{"compound": "free-standing fluorite-type CeO2 (Fm-3m) nanosheet with (111) faces and 2 cation layers", "system": "clean slab", "method": "r2SCAN on r2SCAN+rVV10 geometries", "remark": "not checked against measurements", "E_surf (mean of both faces) [J m-2]": 0.84, "energy relative to the bulk cubic (fluorite, Fm-3m) phase [meV per cation]": 668.2, "size of the vacuum-level shift from one face to the other [eV]": 0.00}